DFT results

compound	space group	functional	total magnetic moment per atom [μB per atom]
Nb3B2C	Cmmm	r2SCAN	0.0
Mn2CoF6	C2/m	r2SCAN+U	0.8
neptunium bismuthide	P4/mmm	PBE	2.4
Al2BaSe4	Ama2	r2SCAN+rVV10	0.0
V3Ac2Na2O10	I4/mmm	r2SCAN+U	0.0
Cr2Cs3Br3Cl6	R3m	PBE	0.0
BaSi2O5	P-3	r2SCAN+rVV10	0.0
LiMnPd2	Fm-3m	r2SCAN	1.2